{"formula": "the aqueous cleavage of the Si-H bond of SiH3-H by acid hydrolysis with H3O⁺", "case": "3 further explicit waters, etchant at 1 mol/L, direct path with no adduct", "xc": "B3LYP-D4/C-PCM", "remark": "this method missed its lab check; probably too high, as the hydronium must stay beside the bond", "G(top) − G(bottom) at 25 °C for the two points that set the ωB97M-V barrier [kJ/mol]": 140.1}
{"formula": "water-induced Si–Si bond scission in the SiF3-SiH(SiH3)2 cluster model of silicon in aqueous solution", "case": "3 further explicit waters, in pure water, associative path", "xc": "B3LYP-D4/C-PCM", "remark": "this method missed its lab check", "G(top) − G(bottom) at 25 °C for the two points that set the ωB97M-V barrier [kJ/mol]": 98.3}
{"formula": "H3PO4-induced splitting of Ga(OH)2(H2O)-OGa(OH)2(H2O) (Ga2O3 model cluster) at its Ga–O bond under aqueous conditions", "case": "3 further explicit waters, etchant at 1 mol/L, a path on which the metal first binds the new group", "xc": "B3LYP-D4/C-PCM", "remark": "this method missed its lab check; the metal has fewer neighbors than in many solids, so may react far more easily than its film; the metal may hold too few waters; ωB97M-V's barriers on metals are below measured ones; forms with a further bridge, which can be much lower, were left out", "G(top) − G(bottom) at 25 °C for the two points that set the ωB97M-V barrier [kJ/mol]": 16.8}
{"formula": "the aqueous cleavage of the Zn-O bond of Zn(OH)(H2O)2-OZn(OH)(H2O)2 (a cluster model of an oxide of In, Ga, Zn or Sn, such as IGZO or ITO) by HCl", "case": "3 further explicit waters, etchant at 1 mol/L, its parts already together, a path on which the metal first binds the new group", "xc": "B3LYP-D4/C-PCM", "remark": "this method missed its lab check; the metal has fewer neighbors than in many solids, so may react far more easily than its film; the metal may hold too few waters; ωB97M-V's barriers on metals are below measured ones; forms with a further bridge, which can be much lower, were left out", "G(top) − G(bottom) at 25 °C for the two points that set the ωB97M-V barrier [kJ/mol]": 42.5}
{"formula": "the aqueous cleavage of the Zr-O bond of Zr(OH)3-OZr(OH)3 (a cluster model of ZrO2) by HF2⁻", "case": "2 further explicit waters, etchant at 1 mol/L, a path on which the metal first binds the new group", "xc": "B3LYP-D4/C-PCM", "remark": "this method missed its lab check; the metal has fewer neighbors than in many solids, so may react far more easily than its film; the metal may hold too few waters; ωB97M-V's barriers on metals are below measured ones; forms with a further bridge, which can be much lower, were left out", "G(top) − G(bottom) at 25 °C for the two points that set the ωB97M-V barrier [kJ/mol]": 56.6}
{"formula": "aqueous cleavage of the Si-Si bond of SiF2-Si on an edge of a ten-atom silicon cage capped with H, as on a (100) face (a cluster model of silicon), by water (helped by H3PO4)", "case": "3 further explicit waters, etchant at 1 mol/L, associative path", "xc": "B3LYP-D4/C-PCM", "remark": "this method missed its lab check", "G(top) − G(bottom) at 25 °C for the two points that set the ωB97M-V barrier [kJ/mol]": 107.1}
{"formula": "H3PO4-induced splitting of Al(OH)2(H2O)-AsH2 (AlAs model cluster) at its Al–As bond under aqueous conditions", "case": "3 further explicit waters, etchant at 1 mol/L, a path on which the metal first binds the new group", "xc": "B3LYP-D4/C-PCM", "remark": "this method missed its lab check; the metal has fewer neighbors than in many solids, so may react far more easily than its film; the metal may hold too few waters; ωB97M-V's barriers on metals are below measured ones", "G(top) − G(bottom) at 25 °C for the two points that set the ωB97M-V barrier [kJ/mol]": 32.2}
{"formula": "the aqueous cleavage of the Si-Si bond of SiF-Si at a corner of a ten-atom cage cut from silicon and capped with H, as on a (111) face (a cluster model of silicon) by NH2O⁻", "case": "3 further explicit waters, etchant at 1 mol/L, associative path", "xc": "B3LYP-D4/C-PCM", "remark": "this method missed its lab check", "G(top) − G(bottom) at 25 °C for the two points that set the ωB97M-V barrier [kJ/mol]": 50.4}
{"formula": "the aqueous cleavage of the Ta-O bond of TaO(OH)2-OTaO(OH)2 (a cluster model of Ta2O5) by HF2⁻", "case": "6 further explicit waters, etchant at 1 mol/L, a path on which the metal first binds the new group", "xc": "B3LYP-D4/C-PCM", "remark": "this method missed its lab check; rough, as its top isn't a saddle; the metal has fewer neighbors than in many solids, so may react far more easily than its film; the metal may hold too few waters; ωB97M-V's barriers on metals are below measured ones; forms with a further bridge, which can be much lower, were left out", "G(top) − G(bottom) at 25 °C for the two points that set the ωB97M-V barrier [kJ/mol]": 60.5}
{"formula": "aqueous cleavage of the Si-O bond of Si(NH2)(OH)2-OSiH3 (a cluster model of silicon oxynitride) by HO2⁻ (keeping its O-O bond)", "case": "3 further explicit waters, etchant at 1 mol/L, associative path", "xc": "B3LYP-D4/C-PCM", "remark": "this method missed its lab check", "G(top) − G(bottom) at 25 °C for the two points that set the ωB97M-V barrier [kJ/mol]": 58.7}
{"formula": "NH3-aided breaking of the Si-Si bond by H2O under aqueous conditions in silicon modeled as the cluster SiH2F-SiH3", "case": "3 further explicit waters, etchant at 1 mol/L, associative path", "xc": "B3LYP-D4/C-PCM", "remark": "this method missed its lab check", "G(top) − G(bottom) at 25 °C for the two points that set the ωB97M-V barrier [kJ/mol]": 41.3}
{"formula": "aqueous cleavage of the Zr-O bond of Zr(OH)3-OZr(OH)3 (a cluster model of ZrO2) by oxalic acid", "case": "3 further explicit waters, etchant at 1 mol/L, a path on which the metal first binds the new group", "xc": "B3LYP-D4/C-PCM", "remark": "this method missed its lab check; the metal has fewer neighbors than in many solids, so may react far more easily than its film; the metal may hold too few waters; ωB97M-V's barriers on metals are below measured ones; forms with a further bridge, which can be much lower, were left out", "G(top) − G(bottom) at 25 °C for the two points that set the ωB97M-V barrier [kJ/mol]": 46.6}